Computed values

gas-phase reaction BMe2(NCO) → BMe2 + NCO by a collision-limit estimate on ωB97M(2)//PBE0-D3(BJ) (remark: not checked against measurements) → log10 of the upper limit to the high-pressure-limit rate constant (s⁻¹) at 200 °C -44.6, log10 of the upper limit to the high-pressure-limit rate constant (s⁻¹) at 300 °C -33.5, log10 of the upper limit to the high-pressure-limit rate constant (s⁻¹) at 400 °C -25.7
InAs (space group F-43m) doped with 5.6×10²⁰ cm⁻³ Cd occupying 3.12% of the In sublattice, periodically arranged neutral impurities, cell dimensions from r2SCAN+rVV10 for the undoped crystal, no spin-orbit interaction by DFT-r2SCAN (remark: not checked against measurements) → folding-corrected band slope dE/dk at the Fermi surface relative to the undoped band's 0.99, spectral weight of the unfolded band at the Fermi surface 95 %, Cd contribution to the band at the Fermi level 2.3 %, percentage contribution of the replaced atom to the undoped band at the Fermi level 0.8 %